Computed values

| Formula | Space group | System | Functional | Remark | Result |
|---|---|---|---|---|---|
| InGaZnO4 in the amorphous state | - | Ga atom (neighbours O at 1.83, 1.90 and 1.91 Å; H at 1.52 Å; nearest metal Zn at 2.85 Å; 1.52 Å from the defect) at an O vacancy holding one H (charge -1; as H on metal; the missing O was bonded to 1 In, 1 Ga and 1 Zn; nearest metals Zn at 1.7 Å, In at 1.9 Å, Ga at 2.3 Å, Ga at 2.6 Å and Ga at 3.1 Å) | r²SCAN ΔSCF | not checked against measurements; a learned potential made the glass; it may ionize in a larger cell; metals trap two of the electrons, and in HSE06 such forms are almost never as stable as charge +1; without the cell's charged background, about 0.2 eV higher per unit of positive charge | Ga 2p core-level binding energy shift relative to the Ga average in the defect-free film -0.33 eV |
| reaction HI* → H* + I* on Ir(111) precovered with 1.9 hfac per nm² | - | 1.61 nm² cell, hfac: hexafluoroacetylacetonate | r²SCAN+rVV10//rev-vdW-DF2 | not checked against measurements | energy of reaction with all species adsorbed separately -1.81 eV |
| β-Ga2O3 | - | Va_O–N_O center, on the O site with 4 Ga neighbours at a mean 2.01 Å and the O site with 4 Ga neighbours at a mean 2.01 Å, net spin 1 μB at charge +2 and 0 μB at charge +1, in a metastable form at charge +2 | DD-r²SCAN | such barriers missed their lab check, and real ones can be far lower | classical barrier to electron trapping by the defect in charge state +2, from configuration-coordinate curves 0.88 eV; Marcus-theory energy barrier to electron capture, initial charge +2 0.67 eV |
| zirconium oxide ZrO2 | P21/c | baddeleyite structure, axes a < b < c, β = 99°, in shear on (110) along [001], other stresses relaxed | r2SCAN meta-GGA | not checked against measurements; the crystal gives way abruptly | critical engineering shear strain at the stress peak 13.1 % |